Calculated properties

We ran HSE06 ΔSCF on r²SCAN+rVV10 geometries on a C atom (bonded to 3 H and S) of intact adsorbed MeSH on dried amorphous SiO<sub>2</sub> surface with strained, exposed Si and a free OH density of 1.4 nm⁻² (coverage = 0.69/nm2) (remark: its lab check passed, but had no case like this; one small patch, and a learned potential made the glass; the surface is metastable, as it has a lower form) and found that its carbon 1s ionisation energy referred to the adsorbate-free surface's vacuum level after calibration against a single measured line is 292.25 eV.